Calculated properties

amorphous phase of InGaZnO4 (270 K/ps quench), O atom (bonded to 1 In and 3 Zn; 2.98 Å from the defect) at an O vacancy holding one H (charge +1; as H on metal; the missing O was bonded to 1 In, 1 Ga and 2 Zn; nearest metals Ga at 1.9 Å, In at 2.2 Å, Zn at 2.3 Å, Zn at 2.5 Å and Zn at 3.6 Å)
functional: r2SCAN meta-GGA
remark: not checked against measurements; a learned potential made the glass; includes a lasting rearrangement of the glass; without the cell's charged background, about 0.2 eV higher per unit of positive charge; with the core hole its sign may differ
ΔEB(O 1s, initial state) with respect to the pristine-film O average: 0.45 eV
initial-state chemical shift of the O 1s XPS binding energy from the same atom's defect-free value: 0.37 eV

a-In–Ga–Zn–O with cation ratio In:Ga:Zn = 2:1:1, O atom (bonded to 3 In; 3.23 Å from the defect) at interstitial H (charge -1; as a hydroxyl; nearest metals Zn at 2.4 Å, Ga at 2.9 Å, In at 2.9 Å, In at 2.9 Å and In at 3.0 Å)
functional: r2SCAN meta-GGA
remark: not checked against measurements; a learned potential made the glass; it may ionize in a larger cell; metals trap two of the electrons, and in HSE06 such forms are almost never as stable as charge +1; without the cell's charged background, about 0.2 eV higher per unit of positive charge; with the core hole its sign may differ
ΔEB(O 1s, initial state) with respect to the pristine-film O average: -0.53 eV
initial-state chemical shift of the O 1s XPS binding energy from the same atom's defect-free value: -0.17 eV

a-In–Ga–Zn–O with cation ratio In:Ga:Zn = 5:1:3, O atom (neighbours In at 2.03 Å (which has 6 O), In at 2.08 Å (6 O), Zn at 2.11 Å (5 O), In at 2.27 Å (6 O)), defect-free, melt-quenched sample 2
functional: r2SCAN meta-GGA
remark: not checked against measurements; a learned potential made the glass
ΔEB(O 1s, initial state) with respect to the pristine-film O average: 0.11 eV

a-In–Ga–Zn–O with cation ratio In:Ga:Zn = 1:3:6, O atom (bonded to 1 In and 3 Zn; 2.68 Å from the defect) at interstitial H (charge -1; as H on metal; nearest metals Ga at 1.6 Å, Zn at 1.9 Å, Zn at 2.6 Å, Ga at 2.7 Å and Ga at 3.1 Å)
functional: r2SCAN meta-GGA
remark: not checked against measurements; a learned potential made the glass; usually not the lowest form at this charge; without the cell's charged background, about 0.2 eV higher per unit of positive charge; with the core hole its sign may differ
ΔEB(O 1s, initial state) with respect to the pristine-film O average: -0.06 eV
initial-state chemical shift of the O 1s XPS binding energy from the same atom's defect-free value: -0.25 eV

amorphous In-Ga-O with In:Ga = 1:1, O atom (bonded to 2 In and 1 Ga; 3.28 Å from the defect) at interstitial H (charge -1; as H on metal; nearest metals In at 1.8 Å, Ga at 2.7 Å, In at 2.8 Å, Ga at 2.9 Å and Ga at 3.1 Å)
functional: r2SCAN meta-GGA
remark: not checked against measurements; a learned potential made the glass; usually not the lowest form at this charge; without the cell's charged background, about 0.2 eV higher per unit of positive charge; with the core hole its sign may differ
ΔEB(O 1s, initial state) with respect to the pristine-film O average: -0.06 eV
initial-state chemical shift of the O 1s XPS binding energy from the same atom's defect-free value: -0.06 eV

a-In–Ga–Zn–O with cation ratio In:Ga:Zn = 3:2:1, O atom (bonded to 2 In and 1 Ga; 3.32 Å from the defect) at an O vacancy (charge +2; the missing O was bonded to 3 In and 1 Ga; nearest metals In at 2.1 Å, In at 2.5 Å, In at 2.5 Å, Ga at 2.8 Å and Ga at 3.7 Å)
functional: r2SCAN meta-GGA
remark: not checked against measurements; a learned potential made the glass; without the cell's charged background, about 0.2 eV higher per unit of positive charge; with the core hole its sign may differ
ΔEB(O 1s, initial state) with respect to the pristine-film O average: -0.26 eV
initial-state chemical shift of the O 1s XPS binding energy from the same atom's defect-free value: 0.02 eV

amorphous Ga-Zn-O with Ga:Zn = 1:5, O atom (neighbours Ga at 1.91 Å (which has 4 O), Zn at 1.97 Å (4 O), Zn at 2.03 Å (4 O), Zn at 2.03 Å (4 O)), defect-free, melt-quenched sample 1
functional: r2SCAN meta-GGA
remark: not checked against measurements; a learned potential made the glass
ΔEB(O 1s, initial state) with respect to the pristine-film O average: 0.39 eV

amorphous In-Ga-Zn oxide (In:Ga:Zn = 1:3:2), O atom (bonded to 2 Ga and 1 Zn; 3.10 Å from the defect) at an O vacancy holding one H (charge +1; as H on metal; the missing O was bonded to 3 Ga; nearest metals Ga at 1.7 Å, Ga at 2.0 Å, Ga at 2.2 Å, Ga at 3.5 Å and Ga at 3.5 Å)
functional: r2SCAN meta-GGA
remark: not checked against measurements; a learned potential made the glass; without the cell's charged background, about 0.2 eV higher per unit of positive charge; with the core hole its sign may differ
ΔEB(O 1s, initial state) with respect to the pristine-film O average: 0.34 eV
initial-state chemical shift of the O 1s XPS binding energy from the same atom's defect-free value: 0.08 eV

a-In–Ga–Zn–O with cation ratio In:Ga:Zn = 5:1:6, O atom (bonded to 1 In, 1 Ga and 2 Zn; to 1 Ga and 2 Zn without the defect; 2.44 Å from the defect) at interstitial H (charge -1; as H on metal; nearest metals Ga at 1.6 Å, Ga at 2.4 Å, Zn at 2.4 Å, Zn at 2.9 Å and In at 3.2 Å)
functional: r2SCAN meta-GGA
remark: not checked against measurements; a learned potential made the glass; usually not the lowest form at this charge; without the cell's charged background, about 0.2 eV higher per unit of positive charge; with the core hole its sign may differ
ΔEB(O 1s, initial state) with respect to the pristine-film O average: 0.02 eV
initial-state chemical shift of the O 1s XPS binding energy from the same atom's defect-free value: 0.17 eV

amorphous Ga-Zn oxide (Ga:Zn = 1:1), O atom (bonded to 2 Ga and 1 Zn; 3.28 Å from the defect) at an O vacancy holding one H (charge +1; as H on metal; the missing O was bonded to 2 Ga and 2 Zn; nearest metals Zn at 1.6 Å, Zn at 1.9 Å, Ga at 3.1 Å, Zn at 3.1 Å and Ga at 3.2 Å)
functional: r2SCAN meta-GGA
remark: not checked against measurements; a learned potential made the glass; includes a lasting rearrangement of the glass; without the cell's charged background, about 0.2 eV higher per unit of positive charge; with the core hole its sign may differ
ΔEB(O 1s, initial state) with respect to the pristine-film O average: 0.34 eV
initial-state chemical shift of the O 1s XPS binding energy from the same atom's defect-free value: -0.05 eV

a-In–Ga–Zn–O with cation ratio In:Ga:Zn = 1:1:2, O atom (bonded to 2 In, 1 Ga and 1 Zn; 3.38 Å from the defect) at an O vacancy holding two H (charge 0; as two H on metals; the missing O was bonded to 2 In and 2 Zn; nearest metals Zn at 1.8 Å, In at 2.2 Å, In at 2.4 Å, Zn at 3.0 Å and Ga at 3.4 Å)
functional: r2SCAN meta-GGA
remark: not checked against measurements; a learned potential made the glass; with the core hole its sign may differ
ΔEB(O 1s, initial state) with respect to the pristine-film O average: 0.94 eV
initial-state chemical shift of the O 1s XPS binding energy from the same atom's defect-free value: 0.10 eV

amorphous In-Zn-O with In:Zn = 1:2, O atom (bonded to 2 In and 2 Zn; 3.03 Å from the defect) at interstitial H (charge -1; as a hydroxyl; nearest metals Zn at 2.5 Å, Zn at 2.5 Å, In at 2.5 Å, Zn at 2.6 Å and Zn at 2.8 Å)
functional: r2SCAN meta-GGA
remark: not checked against measurements; a learned potential made the glass; metals trap two of the electrons, and in HSE06 such forms are almost never as stable as charge +1; without the cell's charged background, about 0.2 eV higher per unit of positive charge; with the core hole its sign may differ
ΔEB(O 1s, initial state) with respect to the pristine-film O average: -0.07 eV
initial-state chemical shift of the O 1s XPS binding energy from the same atom's defect-free value: -0.18 eV

amorphous Ga-Zn-O with Ga:Zn = 5:1, interstitial H (charge -1)
functional: r2SCAN meta-GGA
remark: not checked against measurements; a learned potential made the glass; without the cell's charged background, about 0.2 eV higher per unit of positive charge; with the core hole its sign may differ; some sites include a lasting rearrangement of the glass; most sites probably have a lower form
O 1s core-level shift ΔEB in the initial-state approximation, averaged over all O within 4 Å of the defect and referenced to those atoms without the defect (mean value for 8 sites): -0.17 eV
minimum over 8 defect sites of the mean initial-state O 1s core-level binding-energy shift of O atoms within 4 Å of the defect, relative to the same atoms without the defect: -0.25 eV
maximum over 8 defect sites of the mean initial-state O 1s core-level binding-energy shift of O atoms within 4 Å of the defect, relative to the same atoms without the defect: -0.06 eV

amorphous form of In2O3, O atom (bonded to 4 In; 3.57 Å from the defect) at an O vacancy holding one H (charge +1; as H on metal; the missing O was bonded to 4 In; nearest metals In at 2.2 Å, In at 2.2 Å, In at 2.4 Å, In at 2.6 Å and In at 3.6 Å)
functional: r2SCAN meta-GGA
remark: not checked against measurements; a learned potential made the glass; includes a lasting rearrangement of the glass; without the cell's charged background, about 0.2 eV higher per unit of positive charge; with the core hole its sign may differ
ΔEB(O 1s, initial state) with respect to the pristine-film O average: 0.31 eV
initial-state chemical shift of the O 1s XPS binding energy from the same atom's defect-free value: 0.02 eV

a-In–Ga–Zn–O with cation ratio In:Ga:Zn = 3:1:1, O atom (bonded to 1 In, 1 Ga and 1 Zn; 2.21 Å from the defect) at interstitial H (charge +1; as a hydroxyl; nearest metals Ga at 2.4 Å, Zn at 2.7 Å, Zn at 2.8 Å, Zn at 2.9 Å and Ga at 3.0 Å)
functional: r2SCAN meta-GGA
remark: not checked against measurements; a learned potential made the glass; without the cell's charged background, about 0.2 eV higher per unit of positive charge; with the core hole its sign may differ
ΔEB(O 1s, initial state) with respect to the pristine-film O average: -0.33 eV
initial-state chemical shift of the O 1s XPS binding energy from the same atom's defect-free value: 0.17 eV

amorphous In-Zn-O with In:Zn = 5:1, O atom (bonded to 4 In; 3.76 Å from the defect) at an O vacancy holding one H (charge +1; as H on metal; the missing O was bonded to 1 In and 2 Zn; nearest metals In at 1.8 Å, Zn at 2.1 Å, Zn at 2.7 Å, In at 3.6 Å and In at 3.6 Å)
functional: r2SCAN meta-GGA
remark: not checked against measurements; a learned potential made the glass; without the cell's charged background, about 0.2 eV higher per unit of positive charge; with the core hole its sign may differ
ΔEB(O 1s, initial state) with respect to the pristine-film O average: -0.02 eV
initial-state chemical shift of the O 1s XPS binding energy from the same atom's defect-free value: 0.03 eV

amorphous In-Ga oxide (In:Ga = 3:1), O atom (bonded to 2 In and 1 Ga; 3.91 Å from the defect) at interstitial H (charge -1; as H on metal; nearest metals In at 1.8 Å, In at 2.0 Å, Ga at 3.3 Å, Ga at 3.4 Å and Ga at 3.5 Å)
functional: r2SCAN meta-GGA
remark: not checked against measurements; a learned potential made the glass; usually not the lowest form at this charge; includes a lasting rearrangement of the glass; without the cell's charged background, about 0.2 eV higher per unit of positive charge; with the core hole its sign may differ
ΔEB(O 1s, initial state) with respect to the pristine-film O average: -0.31 eV
initial-state chemical shift of the O 1s XPS binding energy from the same atom's defect-free value: -0.02 eV

a-In–Ga–Zn–O with cation ratio In:Ga:Zn = 2:1:2, O atom (bonded to 3 In and 1 Zn; 2.54 Å from the defect) at an O vacancy holding two H (charge 0; as two H on metals; the missing O was bonded to 2 In and 2 Zn; nearest metals In at 2.2 Å, In at 2.2 Å, Zn at 2.6 Å, Zn at 3.1 Å and In at 3.7 Å)
functional: r2SCAN meta-GGA
remark: not checked against measurements; a learned potential made the glass; with the core hole its sign may differ
ΔEB(O 1s, initial state) with respect to the pristine-film O average: 0.14 eV
initial-state chemical shift of the O 1s XPS binding energy from the same atom's defect-free value: 0.04 eV

amorphous In-Zn-O with In:Zn = 1:1, O atom (bonded to 3 In and 1 Zn; 3.65 Å from the defect) at interstitial H (charge -1; as a hydroxyl; nearest metals Zn at 2.2 Å, Zn at 2.4 Å, In at 2.6 Å, In at 2.6 Å and In at 2.7 Å)
functional: r2SCAN meta-GGA
remark: not checked against measurements; a learned potential made the glass; metals trap two of the electrons, and in HSE06 such forms are almost never as stable as charge +1; includes a lasting rearrangement of the glass; without the cell's charged background, about 0.2 eV higher per unit of positive charge; with the core hole its sign may differ
ΔEB(O 1s, initial state) with respect to the pristine-film O average: -0.09 eV
initial-state chemical shift of the O 1s XPS binding energy from the same atom's defect-free value: -0.02 eV

amorphous In-Ga-Zn oxide (In:Ga:Zn = 1:2:1), O atom (bonded to 1 Ga and 2 Zn; 3.21 Å from the defect) at an O vacancy holding two H (charge +2; as one H on metal and a hydroxyl; the missing O was bonded to 1 In, 2 Ga and 1 Zn; nearest metals Zn at 1.8 Å, In at 2.0 Å, Ga at 2.4 Å, Ga at 2.8 Å and Ga at 3.2 Å)
functional: r2SCAN meta-GGA
remark: not checked against measurements; a learned potential made the glass; includes a lasting rearrangement of the glass; without the cell's charged background, about 0.2 eV higher per unit of positive charge; with the core hole its sign may differ
ΔEB(O 1s, initial state) with respect to the pristine-film O average: -0.16 eV
initial-state chemical shift of the O 1s XPS binding energy from the same atom's defect-free value: 0.21 eV

amorphous Ga-Zn-O with Ga:Zn = 2:1, O atom (bonded to 2 Ga and 1 Zn; 3.87 Å from the defect) at an O vacancy holding one H (charge -1; as H on metal; the missing O was bonded to 3 Ga; nearest metals Ga at 1.4 Å, Ga at 1.6 Å, Ga at 2.2 Å, Ga at 3.4 Å and Zn at 3.4 Å)
functional: r2SCAN meta-GGA
remark: not checked against measurements; a learned potential made the glass; metals trap two of the electrons, and in HSE06 such forms are almost never as stable as charge +1; without the cell's charged background, about 0.2 eV higher per unit of positive charge; with the core hole its sign may differ
ΔEB(O 1s, initial state) with respect to the pristine-film O average: -0.05 eV
initial-state chemical shift of the O 1s XPS binding energy from the same atom's defect-free value: -0.17 eV

a-In–Ga–Zn–O with cation ratio In:Ga:Zn = 3:1:2, O atom (bonded to 2 In and 1 Ga; 3.11 Å from the defect) at interstitial H (charge -1; as H on metal; nearest metals In at 1.7 Å, Ga at 2.9 Å, In at 3.0 Å, In at 3.4 Å and In at 3.4 Å)
functional: r2SCAN meta-GGA
remark: not checked against measurements; a learned potential made the glass; usually not the lowest form at this charge; without the cell's charged background, about 0.2 eV higher per unit of positive charge; with the core hole its sign may differ
ΔEB(O 1s, initial state) with respect to the pristine-film O average: -0.34 eV
initial-state chemical shift of the O 1s XPS binding energy from the same atom's defect-free value: 0.09 eV

amorphous In-Ga-O with In:Ga = 1:2, O atom (bonded to 2 In and 1 Ga; 2.41 Å from the defect) at interstitial H (charge -1; as a hydroxyl; nearest metals Ga at 2.4 Å, In at 2.5 Å, In at 2.8 Å, Ga at 2.9 Å and Ga at 3.0 Å)
functional: r2SCAN meta-GGA
remark: not checked against measurements; a learned potential made the glass; it may ionize in a larger cell; metals trap two of the electrons, and in HSE06 such forms are almost never as stable as charge +1; without the cell's charged background, about 0.2 eV higher per unit of positive charge; with the core hole its sign may differ
ΔEB(O 1s, initial state) with respect to the pristine-film O average: -0.68 eV
initial-state chemical shift of the O 1s XPS binding energy from the same atom's defect-free value: -0.26 eV

amorphous form of Ga2O3, O atom (bonded to 3 Ga; 3.94 Å from the defect) at an O vacancy holding two H (charge +2; as one H on metal and a hydroxyl; the missing O was bonded to 3 Ga; nearest metals Ga at 1.8 Å, Ga at 1.9 Å, Ga at 2.4 Å, Ga at 3.1 Å and Ga at 3.5 Å)
functional: r2SCAN meta-GGA
remark: not checked against measurements; a learned potential made the glass; without the cell's charged background, about 0.2 eV higher per unit of positive charge; with the core hole its sign may differ
ΔEB(O 1s, initial state) with respect to the pristine-film O average: 0.27 eV
initial-state chemical shift of the O 1s XPS binding energy from the same atom's defect-free value: 0.11 eV

a-In–Ga–Zn–O with cation ratio In:Ga:Zn = 4:1:1, O atom (bonded to 4 In; 2.22 Å from the defect) at an O vacancy (charge 0; the missing O was bonded to 4 In; nearest metals In at 1.7 Å, In at 1.9 Å, In at 2.4 Å, In at 2.7 Å and In at 3.5 Å)
functional: r2SCAN meta-GGA
remark: not checked against measurements; a learned potential made the glass; with the core hole its sign may differ
ΔEB(O 1s, initial state) with respect to the pristine-film O average: 0.47 eV
initial-state chemical shift of the O 1s XPS binding energy from the same atom's defect-free value: 0.60 eV

a-In–Ga–Zn–O with cation ratio In:Ga:Zn = 4:2:3, O atom (bonded to 4 In; 3.95 Å from the defect) at interstitial H (charge +1; as a hydroxyl; nearest metals Zn at 2.4 Å, Zn at 2.5 Å, Ga at 2.6 Å, In at 2.7 Å and In at 2.8 Å)
functional: r2SCAN meta-GGA
remark: not checked against measurements; a learned potential made the glass; without the cell's charged background, about 0.2 eV higher per unit of positive charge; with the core hole its sign may differ
ΔEB(O 1s, initial state) with respect to the pristine-film O average: 0.11 eV
initial-state chemical shift of the O 1s XPS binding energy from the same atom's defect-free value: 0.08 eV

amorphous In-Ga-Zn oxide (In:Ga:Zn = 2:2:1), O atom (bonded to 1 In and 2 Ga; 3.76 Å from the defect) at interstitial H (charge -1; as a hydroxyl; nearest metals Ga at 2.7 Å, In at 2.7 Å, In at 2.8 Å, In at 2.9 Å and In at 3.1 Å)
functional: r2SCAN meta-GGA
remark: not checked against measurements; a learned potential made the glass; metals trap two of the electrons, and in HSE06 such forms are almost never as stable as charge +1; without the cell's charged background, about 0.2 eV higher per unit of positive charge; with the core hole its sign may differ
ΔEB(O 1s, initial state) with respect to the pristine-film O average: -0.20 eV
initial-state chemical shift of the O 1s XPS binding energy from the same atom's defect-free value: 0.08 eV

a-In–Ga–Zn–O with cation ratio In:Ga:Zn = 1:1:4, O atom (bonded to 1 Ga and 3 Zn; 3.41 Å from the defect) at an O vacancy holding two H (charge +2; as one H on metal and a hydroxyl; the missing O was bonded to 1 Ga and 2 Zn; nearest metals Ga at 1.8 Å, Zn at 1.9 Å, Zn at 2.9 Å, Ga at 3.3 Å and Zn at 3.4 Å)
functional: r2SCAN meta-GGA
remark: not checked against measurements; a learned potential made the glass; without the cell's charged background, about 0.2 eV higher per unit of positive charge; with the core hole its sign may differ
ΔEB(O 1s, initial state) with respect to the pristine-film O average: -0.19 eV
initial-state chemical shift of the O 1s XPS binding energy from the same atom's defect-free value: 0.19 eV

amorphous In-Ga-Zn oxide (In:Ga:Zn = 2:1:3), O atom (neighbours Ga at 1.86 Å (which has 4 O), Zn at 2.11 Å (4 O), Zn at 2.13 Å (4 O), In at 2.19 Å (5 O); 2.4 Å from the defect) at an O vacancy holding one H (charge +1; as H on metal; the missing O was bonded to 2 In, 1 Ga and 1 Zn; nearest metals In at 2.1 Å, In at 2.3 Å, Ga at 2.3 Å, Zn at 3.0 Å and Zn at 3.4 Å)
functional: r2SCAN meta-GGA
remark: not checked against measurements; a learned potential made the glass; without the cell's charged background, about 0.2 eV higher per unit of positive charge; with the core hole its sign may differ
ΔEB(O 1s, initial state) with respect to the pristine-film O average: 0.54 eV
initial-state chemical shift of the O 1s XPS binding energy from the same atom's defect-free value: 0.43 eV

a-In–Ga–Zn–O with cation ratio In:Ga:Zn = 1:4:1, O atom (bonded to 2 Ga and 1 Zn; 3.92 Å from the defect) at interstitial H (charge -1; as a hydroxyl; nearest metals Ga at 2.4 Å, Ga at 2.4 Å, Ga at 2.4 Å, Ga at 2.5 Å and Ga at 2.8 Å)
functional: r2SCAN meta-GGA
remark: not checked against measurements; a learned potential made the glass; it may ionize in a larger cell; metals trap two of the electrons, and in HSE06 such forms are almost never as stable as charge +1; without the cell's charged background, about 0.2 eV higher per unit of positive charge; with the core hole its sign may differ
ΔEB(O 1s, initial state) with respect to the pristine-film O average: 0.21 eV
initial-state chemical shift of the O 1s XPS binding energy from the same atom's defect-free value: 0.15 eV